Computed values

| Compound | Space group | System | Theory | Remark | Result |
|---|---|---|---|---|---|
| gaseous NbCl5(NH3) | - | name: amminepentachloroniobium | ωB97X-D3(BJ) | - | minimum center–ligand bond length r(Nb–Cl) 2.249 Å; maximum Nb–Cl distance (central atom to ligand) 2.320 Å; R_Nb–N 2.333 Å; Cl-Nb-Cl bond angle (min.) 88 degrees; largest Cl–Nb–Cl bond angle 163 degrees; Cl-Nb-N bond angle (min.) 80 degrees |
| C2H6 on a free-standing MoS2 monolayer | - | coverage 0.72 per nm², intact | r2SCAN+rVV10 | - | net QTAIM charge of the adsorbate -0.01 e; shift in the local vacuum level above the surface upon adsorption -0.04 eV |
| pyrite-type SiP2 | Pa-3 | - | rev-vdW-DF2 | - | energy above this structure for a polymorph in space group Pbam 0.018 eV atom⁻¹ |
| a-SiC:H (42 at.% H, Si40C44H60) | - | one NH3 molecule | r2SCAN on r2SCAN+rVV10 geometries | not checked against measurements; the glass is a bond-switching model; in some cells a lower path may be missing | 5-cell median of the bottleneck energy on the easiest permeation path through the glass, relative to the permeant in vacuum 1.49 eV; median percolation barrier for diffusion through 5 glass cells, each measured from its deepest site 1.76 eV |
| bare MnO(100) | - | reaction Mn(acac)* + Hacac(g) → Mn(acac)2* + H* (on O) at a top Mn atom (originally bonded to 5 O), 1.35 nm² cell | HSE06-D3(BJ)//r2SCAN+rVV10 | not checked against measurements; a state may be metastable; a structure isn't fully relaxed | reaction energy ΔE for taking up the ligand -1.65 eV |
| reaction Ir(MeCp)(chd)* + O* → Ir(cyclo[C(CH2)CHCHCHCH])(chd)* + OH* on Ir(211) | - | chd: 1,3-cyclohexadiene | r2SCAN+rVV10//rev-vdW-DF2 | this method puts whole depositions too far uphill; a pose with a barely broken bond is lower | reaction energy with each species adsorbed separately -1.05 eV |
| a 2-atom Rh cluster on Cu(100) | - | lowest flat-lying form | r2SCAN+rVV10 | - | r_min(Rh-Rh) within the cluster 2.48 Å; shortest bond length to surface Cu 2.45 Å; overall charge state of the cluster from Bader charge analysis -0.45 e; μ_spin(cluster), Hirshfeld 1.6 μB; cluster–support adhesion energy, E_adh (gas-phase cluster fixed in the adsorbed geometry as reference, positive for binding) 6.69 eV |
| SrZnSi | P6_3/mmc | r2SCAN structure | r2SCAN with spin–orbit coupling + Boltzmann transport with a constant mean free path | the same calculation in r2SCAN missed its lab check; the mean Hall coefficient's sign depends on the scattering that is assumed; may not be converged; so anisotropic that a polycrystal's value can lie far from the mean | weak-field ordinary Hall coefficient at 295 K with the magnetic field along the a axis -23.2 ×10⁻¹⁰ m³/C; low-field ordinary Hall coefficient R_H at 295 K for B ∥ c 3.58 ×10⁻¹⁰ m³/C; directional mean of the ordinary Hall coefficient for ω_cτ ≪ 1 at 295 K (R_H < 0 for electrons) -14.3 ×10⁻¹⁰ m³/C |
| a shorted capacitor of monoclinic (P21/c) Hf0.5Zr0.5O2 (001) between Si-ended CoSi2(001) electrodes | - | 8 cation planes thick, ordered alloy, clamped to the polar phase's lattice, twofold axis a along the polar phase's long axis, fluorite-type CoSi2 strained to fit the film, abrupt single-domain model, at the wider of its two interfaces | r2SCAN+rVV10 | not checked against measurements; the electrode is strained by up to 5.1% | number of contacts per unit area between film O and electrode Si atoms 7.6 per nm²; length of the shortest contact between oxygen in the film and silicon in the electrode 1.71 Å; mean contact distance between the film's oxygen and the electrode's silicon atoms 1.73 Å; number of contacts per unit area between film Hf and electrode Si atoms 15.1 per nm²; length of the shortest contact between hafnium in the film and silicon in the electrode 2.99 Å; mean contact distance between the film's hafnium and the electrode's silicon atoms 3.09 Å |
| surface dissociation step AlH3* + * → AlH2* + H* on Al/Co-terminated CoAl(110) | - | - | r2SCAN+rVV10//rev-vdW-DF2 | the same calculation in rev-vdW-DF2 missed its lab check; the slab's lower magnetic state isn't used | activation energy (E_a) relative to the adsorbed reactant state 0.02 eV; energy of the activated complex relative to the reactant in the gas phase -4.14 eV |
| alpha-Al2O3 | R-3c | C-N pair (C_O–N_O), charge +1, spin 1, about C1 symmetry, nucleus: Al with 5 O at 1.85 to 2.02 Å and 1 N at 2.05 Å, 2.71 Å from the atom with the most spin | r2SCAN on HSE06 geometries | the ground state is unsure | ²⁷Al quadrupolar coupling constant 4.11 MHz; Voronoi spin population of the atom 0.024 electrons |
| p(2×2) asymmetric-dimer structure of clean Si0.5Ge0.5(100) | - | reaction SiH3Cl → SiH3* + Cl*, 1.22 nm² cell | rev-vdW-DF2//r2SCAN+rVV10 | not checked against measurements; one random arrangement of the alloy | E(adsorbed products) − E(separated reactants) -1.40 eV |
| ZnF2(110) | - | reaction ZnBr* + F* + HBr(g) → ZnBr2* + HF(g) at a top Zn atom (originally bonded to 5 F), 1.65 nm² cell | ωB97M-V//r2SCAN+rVV10 | not checked against measurements | reaction energy ΔE for taking up the ligand -0.33 eV |
| extra O atom at an interstitial site near the amorphous HfO2/amorphous InGaZn4O7 interface | - | 7.1 Å into the amorphous InGaZn4O7 from interface 1, bonded to 1 In + 1 O + 1 Zn at charge 0, bonded to 1 Ga + 1 In + 1 Zn at charge -2 | r2SCAN | one site in one model; the defect moves or rebonds away from this site; not converged with the cell's size; the same calculation in HSE06 missed its lab check | effective electron correlation energy, U_eff, of the defect in charge state -1 -0.40 eV |
| gas-phase dissociation Sb(OMe)⁻ → Sb⁻ + OCH3 | - | - | ωB97M-V//ωB97X-D3(BJ) | not checked against measurements | dissociation energy at 0 K 2.58 eV |
| SiHCl3 on an unpassivated Ge(100) wafer surface, p(2×2) with buckled dimers | - | coverage 0.78 per nm², intact | r2SCAN+rVV10 | at best metastable, as a reacted form is lower in r2SCAN+rVV10 | net QTAIM charge of the adsorbate -0.04 e; shift in the local vacuum level above the surface upon adsorption -0.09 eV |
| the gas-phase dissociative electron attachment e⁻ + HNEtMe → NEtMe⁻ + H | - | parent molecule: ethylmethylamine | B2GP-PLYP-D3(BJ)//ωB97X-D3(BJ) | not checked against measurements | 0 K thermochemical limit for the reaction 3.28 eV |
| H3PO4 attack on a Si(NH2)3-NHCH3 cluster representing SiCN with Si–N bond rupture in aqueous medium | - | 3 further explicit waters, etchant at 1 mol/L, associative path | ωB97M-V/C-PCM//B3LYP-D4 | this method missed its lab check; the change with temperature is unreliable; probably overstates the barrier, as another protonated group would leave first; ωB97M-V's Si-N barriers are far below those from measured etch rates | log10 of the pseudo-first-order Eyring rate constant per bond in s⁻¹ at 80 °C and 1 mol/L etchant 5.0; log10 of the pseudo-first-order Eyring rate constant per bond in s⁻¹ at 160 °C and 1 mol/L etchant 6.5 |
| Pt5Al3 | Pbam | r2SCAN structure, axes c < a < b | r2SCAN with spin–orbit coupling + Boltzmann transport with a constant mean free path | not checked against measurements | [ρ(B) − ρ(0)]/ρ(0) (orbital, B ⊥ J, mean of three axes, Bλ = 100 T nm) 1.7 %; [ρ(B) − ρ(0)]/ρ(0) (orbital, B ⊥ J, mean of three axes, Bλ = 1000 T nm) 44 %; orbital LMR at B × MFP = 100 T nm (mean of three axes) 0.37 %; orbital LMR at B × MFP = 1000 T nm (mean of three axes) 7.8 % |
| gaseous MoI3 | - | name: molybdenum triiodide | ωB97X-D3(BJ) | - | Mo–I interatomic distance (central atom to ligand) 2.549 Å; iodine–molybdenum–iodine angle 120 degrees |
| clean (110) surface of molybdenum | - | acetic acid adsorbed, 1.12 nm² cell | r2SCAN+rVV10 | the adsorbed molecule has a nearly broken bond | molecular adsorption energy (negative if bound) -1.94 eV |
| bilayer of MoSSe (Se-Mo-S from the bottom) on MoSe2 sliding from AbA BcB to AbA CaC stacking | - | sites lettered from the bottom, anions in capitals, strained to a common lattice | optB86b-vdW | not checked against measurements; sensitive to the choice of valence shells | AbA CaC interlayer binding energy 24.77 meV Å⁻²; barrier to in-plane interlayer translation out of AbA CaC stacking 16.13 meV per unit cell; interlayer sliding barrier per unit area starting from the AbA CaC configuration 1.756 meV Å⁻²; sliding barrier (out of AbA BcB stacking) 15.23 meV per unit cell; peak interlayer shear stress on sliding from AbA CaC stacking 469 MPa |
| silanol-terminated SiO2 (α-cristobalite, (101) face) with 4.9 single ≡Si–OH sites per nm² | - | surface O atom (bonded to Si, and to Mo of the adsorbate; level with the adsorbate-free surface's top heavy atom) beside the adsorbed product of the step O-MoOCl3* + H → O-MoOCl2* + HCl (earlier: MoOCl4 binds at O-H and loses Cl as HCl), coverage 0.61 per nm² | HSE06 ΔSCF on r2SCAN+rVV10 geometries | its lab check passed, but had no case like this; the product may have lower forms | O 1s core ionization energy (relative to the vacuum level of the surface with no adsorbate, calibrated using one experimental peak) 536.99 eV; O 1s binding energy shift relative to the substrate peak -0.96 eV |
| SrOs2P2 | I4/mmm | r2SCAN structure | r2SCAN with spin–orbit coupling + Boltzmann transport with a constant relaxation time | the same calculation in r2SCAN missed its lab check on Hall coefficients for a constant mean free path | weak-field ordinary Hall coefficient at 295 K with the magnetic field along the a axis 2.86 ×10⁻¹⁰ m³/C; low-field ordinary Hall coefficient R_H at 295 K for B ∥ c -5.28 ×10⁻¹⁰ m³/C; directional mean of the ordinary Hall coefficient for ω_cτ ≪ 1 at 295 K (R_H < 0 for electrons) 0.150 ×10⁻¹⁰ m³/C |